Calculated properties

We ran r²SCAN on Nb2CuGa (space group P4/mmm, #123) and found that its ε′(633 nm) is 1.0 and its optical dielectric constant (imaginary part, 633 nm) is 20.